DFT results

Calculations on WAs2 (C2/m, #12) with r2SCAN yield a smallest first-neighbour distance of tungsten of 2.583 Å and a maximum first-shell bond length around tungsten of 3.349 Å.